Q: What does MACE-MPA-0 (machine-learned potential) give for Co7Rh (Imm2)?
A: The lowest optical-branch frequency at the BZ center (negative for an imaginary mode) is 101.0 cm-1.

Q: What does PET-OMat-S (machine-learned potential) give for Ba2Hf13O22 (Cmce)?
A: The lowest optical-branch frequency at the BZ center (negative for an imaginary mode) is -47.35 cm-1.

Q: What does SevenNet-0 (machine-learned potential) give for Ag5Mg4Zr (P4/mmm)?
A: The lowest optical-branch frequency at the BZ center (negative for an imaginary mode) is 38.13 cm-1.

Q: What does PET-OMat-S (machine-learned potential) give for Ga7N2P2Sb3 (R3m)?
A: The lowest optical-branch frequency at the BZ center (negative for an imaginary mode) is 26.41 cm-1.

Task: estimate the PET-OMat-S (machine-learned potential) result for Cs4Au2AsSb (Amm2).
Answer: lowest optical-branch frequency at the BZ center (negative for an imaginary mode) 23.69 cm-1

Q: What does LDA give for Br2Cl4TeTl2 (I4/mmm)?
A: The lowest optical-branch frequency at the BZ center (negative for an imaginary mode) is -58.16 cm-1.

Q: What does PBEsol give for AuIn2Sc3 (P4/mmm)?
A: The lowest optical-branch frequency at the BZ center (negative for an imaginary mode) is 62.35 cm-1.

Q: What does PBEsol give for Ba2Pd2Pt2Sb3 (I-4m2)?
A: The lowest optical-branch frequency at the BZ center (negative for an imaginary mode) is 44.57 cm-1.

Q: What does PET-OMAD-S (machine-learned potential) give for Mg2GeSiN4 (I-4)?
A: The lowest optical-branch frequency at the BZ center (negative for an imaginary mode) is 260.5 cm-1.

Task: estimate the PET-OMat-S (machine-learned potential) result for Mn4Pt5 (I4/mmm).
Answer: lowest optical-branch frequency at the BZ center (negative for an imaginary mode) 49.53 cm-1

Task: estimate the vdW-DF2 result for Hg2S4Si (I-42m).
Answer: lowest optical-branch frequency at the BZ center (negative for an imaginary mode) 30.96 cm-1

Q: What does PBEsol give for InMgPdZr (F-43m)?
A: The lowest optical-branch frequency at the BZ center (negative for an imaginary mode) is 76.37 cm-1.

Task: estimate the PET-OMat-S (machine-learned potential) result for PPt3Sr4 (Pmm2).
Answer: lowest optical-branch frequency at the BZ center (negative for an imaginary mode) 38.11 cm-1

Q: What does PBEsol give for GaS4V (Pnc2)?
A: The lowest optical-branch frequency at the BZ center (negative for an imaginary mode) is 74.68 cm-1.

Q: What does PBEsol give for Ta3TiC2Si2 (P3m1)?
A: The lowest optical-branch frequency at the BZ center (negative for an imaginary mode) is 83.24 cm-1.

Q: What does LDA give for Sn (C2/m)?
A: The lowest optical-branch frequency at the BZ center (negative for an imaginary mode) is 28.20 cm-1.

Q: What does PBEsol give for NiV (Pmma)?
A: The lowest optical-branch frequency at the BZ center (negative for an imaginary mode) is 71.41 cm-1.

Task: estimate the PBEsol result for Mg2TiO4 (P-3m1).
Answer: lowest optical-branch frequency at the BZ center (negative for an imaginary mode) 89.65 cm-1, average high-frequency dielectric constant 3.479, direction-averaged n(0) 1.865 and refractive index difference n_e − n_o 0.066
Experimentally, Mg2TiO4 (cubic, Fd-3m) has a refractive index of 1.959 (at 589 nm).

Q: What does MACE-MPA-0 (machine-learned potential) give for HgSc4P4Te (R3m)?
A: The lowest optical-branch frequency at the BZ center (negative for an imaginary mode) is -76.08 cm-1.

Task: estimate the PBEsol result for Cu2GeHgS3Se (Cm).
Answer: lowest optical-branch frequency at the BZ center (negative for an imaginary mode) 39.57 cm-1

Task: estimate the PET-MAD-S 1.6+D3(BJ) (machine-learned potential) result for C4H4N8 (P2_1/c).
Answer: lowest optical-branch frequency at the BZ center (negative for an imaginary mode) 47.01 cm-1

Task: estimate the rVV10 result for C22H14N2 (P2_1/c) (P = 2 GPa).
Answer: lowest optical-branch frequency at the BZ center (negative for an imaginary mode) 48.61 cm-1

Q: What does PBEsol give for Pd6Se (R-3m)?
A: The lowest optical-branch frequency at the BZ center (negative for an imaginary mode) is 58.72 cm-1, the R(589 nm) is 64.68 %, the n at 589 nm is 2.540, the imaginary part of the refractive index at 589 nm is 4.029, the n at 193 nm is 1.334 and the imaginary part of the refractive index at 193 nm is 1.771.

Q: What does MACE-MPA-0 (machine-learned potential) give for ordered Al0.5Ga0.5 (R-3m) (-1.5% biaxial strain parallel to (0001))?
A: The lowest optical-branch frequency at the BZ center (negative for an imaginary mode) is 75.74 cm-1.

Task: estimate the optB88-vdW result for 1T-HfTe2 (P-3m1).
Answer: lowest optical-branch frequency at the BZ center (negative for an imaginary mode) 93.77 cm-1

Q: What does LDA give for a sheet of TiSSe (+4% uniaxial strain in its plane, at right angles to a shortest lattice vector)?
A: The lowest optical-branch frequency at the BZ center (negative for an imaginary mode) is 140.3 cm-1.

Task: estimate the PET-MAD-S 1.6 (machine-learned potential) result for AlCuTi2 (P2_1/m).
Answer: lowest optical-branch frequency at the BZ center (negative for an imaginary mode) 120.2 cm-1

Q: What does PET-MAD-S 1.6 (machine-learned potential) give for Zn3Mg3Se5Te (C2/m)?
A: The lowest optical-branch frequency at the BZ center (negative for an imaginary mode) is -45.75 cm-1.

Q: What does HSE06+D3(BJ) give for C6H2B2Cl2O4 (P-1)?
A: The lowest optical-branch frequency at the BZ center (negative for an imaginary mode) is 44.90 cm-1.

Task: estimate the r2SCAN result for Cs2La2OSe3 (P3m1).
Answer: lowest optical-branch frequency at the BZ center (negative for an imaginary mode) 16.83 cm-1

Q: What does MACE-MPA-0 (machine-learned potential) give for MgZnPI (Pmm2)?
A: The lowest optical-branch frequency at the BZ center (negative for an imaginary mode) is 62.50 cm-1.

Q: What does SevenNet-0 (machine-learned potential) give for MnCo4Ni (P2/m)?
A: The lowest optical-branch frequency at the BZ center (negative for an imaginary mode) is 95.06 cm-1.